{"compound": "wurtzite BeSe", "space_group": "P63mc", "method": "PBE", "shear modulus (Hill average) [GPa]": 52.54, "Young's modulus (Hill average) [GPa]": 127.8, "elastic constant C11 [GPa]": 150.5, "elastic constant C12 [GPa]": 43.34, "elastic constant C13 [GPa]": 28.45}
{"compound": "ZrS₂", "space_group": "P2₁/c, monoclinic", "method": "PET-OMAD-S (machine-learned potential)", "volume [Å³ per atom]": 20}
{"compound": "Sr₃Zr₂TiO₉", "space_group": "Cmmm, orthorhombic", "method": "r2SCAN+rVV10", "mean electron effective mass [electron masses]": 0.72}
{"compound": "Cd", "space_group": "P6/mmm, hexagonal", "method": "PBE", "density of states within about 0.2 eV of the Fermi level [states/eV per atom]": 0.390}
{"compound": "Al₃P₂As", "space_group": "P3m1, trigonal", "system": "under biaxial strain of +1.6% in the (0001) plane", "method": "revPBE+D3(BJ)", "hole mass (harmonic mean over directions) [m_e]": 0.321, "energy relative to the unstrained cell [meV/atom]": 6.172, "mean in-plane stress, positive in tension [GPa]": 2.943}
{"compound": "Pt2AgZn", "space_group": "Pmmm", "method": "optB88-vdW", "lowest optical phonon at the zone centre (negative if imaginary) [cm⁻¹]": 76.47}
{"compound": "alpha-NiS", "space_group": "P63/mmc", "system": "+2% biaxial strain in the (0001) plane", "method": "PBEsol", "lattice constant a [Å]": 3.474, "lattice constant c [Å]": 4.987, "density [g/cm³]": 5.783, "mean distance to the nearest neighbour [Å]": 2.362, "shortest distance from S to its first shell of neighbours [Å]": 2.362, "longest distance from S to its first shell of neighbours [Å]": 2.362, "observed": "unstrained NiS (B8_1 (NiAs type), P63/mmc): a = 3.437, c = 5.35 Å; unstrained NiS (NiAs type, P63/mmc): density = 5.5 g/cm³"}
{"compound": "Ti₂Pd₃AlI₂", "space_group": "I-4m2, tetragonal", "method": "LDA", "remark": "doubtful: it includes the strain energy of another functional's geometry", "formation energy [eV per atom]": -0.6}
{"compound": "CuZn₂AlSe₄", "space_group": "I-42m, tetragonal", "method": "LDA", "elastic Debye temperature [K]": 296.7}
{"compound": "ZrRuSi", "space_group": "P-62m, hexagonal", "system": "at a pressure of 6 GPa", "method": "PBEsol", "change in volume [%]": -2.698}
{"compound": "NbRh", "space_group": "Pmma, orthorhombic", "method": "r2SCAN", "density of states within about 0.2 eV of the Fermi level [states/eV per atom]": 0.948, "mean Fermi velocity [10⁵ m/s]": 4.209}
{"compound": "Ag3Cu2NiSn2", "space_group": "Pmm2", "system": "-0.5% biaxial strain in the (010) plane", "method": "LDA", "remark": "doubtful", "energy relative to the unstrained cell [meV/atom]": 0.427}
{"compound": "Ga8Se5S3", "space_group": "P3m1", "method": "RPBE+D3", "remark": "doubtful: it includes the strain energy of another functional's geometry", "formation energy [eV per atom]": -0.6}
{"compound": "TaTi₃Zn₂Si₂", "space_group": "Cmcm, orthorhombic", "method": "PBEsol", "density of states within about 0.4 eV of the Fermi level [states/eV per atom]": 0.591, "energy relative to the Fmm2 order [meV/atom]": -22.20}
{"compound": "AlIn₂GaO₆", "space_group": "R3, rhombohedral", "method": "PBE", "hole mass (harmonic mean over directions) [m_e]": 1.935}
{"compound": "Pb3GeSn2", "space_group": "P3m1", "system": "at 4 GPa", "method": "WC", "density of states within about 0.2 eV of the Fermi level [states/eV per atom]": 0.163}
{"compound": "B20 RuSi", "system": "[111] axis strained uniaxially by -1.5%", "method": "vdW-DF-cx", "volume [Å³ per atom]": 13}
{"compound": "ordered Zr₀.₅Ti₀.₅O₂", "space_group": "P2₁, monoclinic", "method": "PBEsol", "lattice constant a [Å]": 4.954, "lattice constant b [Å]": 5.054, "lattice constant c [Å]": 5.124, "density [g/cm³]": 5.327, "mean distance to the nearest neighbour [Å]": 1.984, "β of the conventional cell [°]": 99.29, "observed": "Zr0.5Ti0.5O2 (orthorhombic, Pbcn): density = 5.15 g/cm³ (theoretical density from unit cell)"}
{"compound": "FeSeS", "space_group": "Pmn21", "method": "HSE06", "calculated smallest direct gap [eV]": 2.183}
{"compound": "wurtzite MgO", "space_group": "P6₃mc, hexagonal", "system": "under biaxial strain of -2% in the (10-10) plane", "method": "HSE06@PBE", "calculated band gap [eV]": 5.0, "observed": "unstrained MgO (phase not stated): band gap = 7.8 eV (bulk value, approximate)"}
{"compound": "Ge₂N₂O", "space_group": "Cmc2₁, orthorhombic", "system": "under biaxial strain of -1% in the (010) plane", "method": "revPBE+D3(BJ)", "hole mass (harmonic mean over directions) [m_e]": 1.786, "energy relative to the unstrained cell [meV/atom]": 1.693, "mean in-plane stress, positive in tension [GPa]": -2.007}
{"compound": "CdHgZnS₃", "space_group": "P3m1, trigonal", "system": "under biaxial strain of -1% in the (0001) plane", "method": "Stillinger-Weber (force field)", "volume [Å³ per atom]": 23}
{"compound": "CsSrAl₇Ge", "space_group": "P4mm, tetragonal", "method": "PET-OMat-S (machine-learned potential)", "shear modulus (Hill average) [GPa]": 13.94, "Young's modulus (Hill average) [GPa]": 37.72, "elastic constant C11 [GPa]": 68.52, "elastic constant C12 [GPa]": 22.84, "elastic constant C13 [GPa]": 31.52, "elastic constant C33 [GPa]": 77.37}
{"compound": "VSiC₂", "space_group": "P3m1, trigonal", "method": "PBEsol", "lattice constant a [Å]": 3.107, "lattice constant c [Å]": 10.34, "density [g/cm³]": 3.959, "mean distance to the nearest neighbour [Å]": 1.897, "shortest distance from V to its first shell of neighbours [Å]": 1.914, "longest distance from V to its first shell of neighbours [Å]": 2.001}
{"compound": "BiCuSeO", "space_group": "P4/nmm", "system": "at 10 GPa", "method": "PBEsol", "lowest optical phonon at the zone centre (negative if imaginary) [cm⁻¹]": 70.30}
{"compound": "MnMoN₂", "space_group": "P-6m2, hexagonal", "system": "at a pressure of 3 GPa", "method": "PBEsol", "volume [Å³ per atom]": 9}
{"compound": "Hf₂Sn₂S₇Se", "space_group": "Cm, monoclinic", "system": "under biaxial strain of +1% in the (001) plane", "method": "PBEsol", "energy relative to the unstrained cell [meV/atom]": 1.239, "mean in-plane stress, positive in tension [GPa]": 0.924}
{"compound": "VSeS", "space_group": "P-6m2", "method": "LDA", "net magnetic moment [μB per atom]": 0.2}
{"compound": "MnFe₃", "space_group": "P-6m2, hexagonal", "method": "PBE", "density of states within about 0.2 eV of the Fermi level [states/eV per atom]": 1.146}
{"compound": "Ga₂AlPAs₂", "space_group": "I-4m2, tetragonal", "method": "HSE06@PBE", "calculated smallest direct gap [eV]": 2.140}
{"compound": "TiS₂", "system": "2D slab, cell parameters taken from VS₂", "method": "PBE", "remark": "doubtful", "density of states within about 0.2 eV of the Fermi level [states/eV per atom]": 0.305}
{"compound": "cubic spinel ZnIn₂O₄", "system": "[110] axis strained uniaxially by +2%", "method": "PBE0@PBE", "calculated band gap [eV]": 3.5}